DFT results

NiAl (CsCl structure) Σ3 (112)[1-10] STGB containing Ti substituted for Ni (GB solute coverage = 1.24 atoms nm⁻²) was studied in DFT (r2SCAN), where its smallest distance between an titanium atom and any aluminum atom equals 2.52 Å, its smallest distance between an titanium atom and any nickel atom equals 2.72 Å, its Bader charge of the Ti solute equals 0.97 e and its normal expansion relative to the clean grain boundary equals 0.06 Å.